Within transition-state theory on r²SCAN+rVV10, pentakis(dimethylamido)tantalum adsorbed on a full inhibitor layer of acetic acid (bound by AcOH → C2H3O2* + ½ H2; 6.7 per nm²) on clean copper (111) surface (cell footprint 1.48 nm², gas pressure set to 10 Pa) (remark: not checked against measurements; with estimated vibrations) is found to have a log₁₀ of the equilibrium fractional surface coverage of the undissociated molecule at 250 °C, reactions excluded of -10.9.
An O atom (bonded to 2 Ga and 1 Zn; 3.29 Å from the defect) at interstitial H (charge -1; as H on metal; nearest metals Zn at 1.7 Å, Zn at 1.7 Å, Zn at 2.6 Å, Ga at 2.6 Å and Zn at 3.4 Å) in gallium zinc oxide (amorphous, 1 Ga per 2 Zn) was studied in r2SCAN meta-GGA (remark: such values missed their lab check; a learned potential made the glass; usually not the lowest form at this charge; the sign means little, as η is near 1), where its nuclear quadrupole coupling constant C_Q of ¹⁷O equals 5.10 MHz and its quadrupolar asymmetry parameter ηQ equals 0.96.
Within r²SCAN ΔSCF on r²SCAN+rVV10 geometries, a C atom (in C3H7O; bonded to 3 H and C; one of 2 alike) of reacted acetone (turned into C3H7O (with H from the slab, on Ru)) on Ru(0001)-(1×1)-H with H in all fcc hollows (adsorption density 0.99 nm⁻²) (remark: not checked against measurements; other products may be lower; the hole is probably overscreened in this small cell) is found to have a core-level C 1s binding-energy shift (relative to C bonded to 3 H and C in gaseous acetone, after adding the adsorbate-free surface's work function) of -1.40 eV and a final-state (screening) part of the C 1s shift (relative to C bonded to 3 H and C in gaseous acetone, after adding the adsorbate-free surface's work function) of -1.87 eV.
the gas-phase reaction [AlMe2Et]2 → 2 AlMe2Et was studied in ωB97M-V//PBE0-D3(BJ), where its enthalpy of dissociation at 298 K equals 90.3 kJ/mol, its free energy change ΔG for the reaction at 298 K, 1 bar equals 15 kJ/mol, its free energy change ΔG for the reaction at 500 K, 1 bar equals -33 kJ/mol and its free energy change ΔG for the reaction at 700 K, 1 bar equals -80 kJ/mol.